Simulation summary

| Crystal | Case | Method | Remark | Result |
|---|---|---|---|---|
| interstitial C at the coincidence interface of Si-terminated CoSi2(111) with Ta-terminated WC-type TaN(0001) | most stable site, one solute atom per 0.86 nm², matched at 7:12 surface cells, rotated by 10.9°, TaN strained by -2.2% and -2.2% | DFT (r2SCAN) | an idealized interface, with no sites tried inside the TaN | distance between the carbon solute and its closest cobalt neighbor 1.84 Å; distance between the carbon solute and its closest silicon neighbor 1.84 Å; distance between the carbon solute and its closest tantalum neighbor 2.00 Å; C solute charge from Bader analysis -1.98 e; V_Voronoi of the C solute 10.5 Å3 |
| interstitial C at the coincidence interface of B20 CoSi(001) with Ta-terminated WC-type TaN(0001) | most stable solute position, Γ = 1/1.54 atoms/nm², 8:21 interface supercell, twisted by 0°, TaN lattice strained -0.5% and -1.5% | DFT (r2SCAN) | an idealized interface, with no sites tried inside the TaN; the host has moments that may be an artifact; the interface was relaxed in a higher electronic state | distance between the carbon solute and its closest cobalt neighbor 1.89 Å; distance between the carbon solute and its closest silicon neighbor 2.00 Å; distance between the carbon solute and its closest tantalum neighbor 2.09 Å; C solute charge from Bader analysis -1.66 e; on-site moment of the C solute by Hirshfeld population analysis 0.00 μ_B; V_Voronoi of the C solute 9.1 Å3 |